Compound, System, Method, Remark, Result
clean anatase TiO2(101) surface, "ordered monolayer of the thiol C6H5F9S (R-SH → RS* + H*, R = 1H,1H,2H,2H-perfluorohexyl, H* on a surface anion)", r2SCAN+rVV10 on rev-vdW-DF2 geometries, "this kind of calculation missed its lab check; at one density or more, protons moved, so the layer isn't quite the equation's product", "packing density with the lowest energy per molecule (out of 2.07, 2.58 and 3.45) 2.58 molecules/nm²"
pristine Al(111), "ordered monolayer of the carboxylic acid C9H18O2 (R-COOH → RCOO* + ½ H2, R = octyl)", BEEF-vdW on rev-vdW-DF2 geometries, this kind of calculation missed its lab check, "packing density with the lowest energy per molecule (out of 3.63, 4.15 and 4.84) 4.15 molecules/nm²"
bare monoclinic ZrO2(001) substrate, "ordered monolayer of the amine C10H6F17N (R-NH2 → RNH2*, R = 1H,1H,2H,2H-perfluorodecyl)", optB88-vdW on rev-vdW-DF2 geometries, "this kind of calculation missed its lab check; at one density or more, includes a rearrangement of the surface", "packing density with the lowest energy per molecule (out of 1.86, 2.48 and 3.73) 2.48 molecules/nm²"
bare Ir(111), "ordered monolayer of the amine C10H6F17N (R-NH2 → RNH2*, R = 1H,1H,2H,2H-perfluorodecyl)", BEEF-vdW on rev-vdW-DF2 geometries, this kind of calculation missed its lab check, "packing density with the lowest energy per molecule (out of 2.24, 2.62 and 3.14) 2.24 molecules/nm²"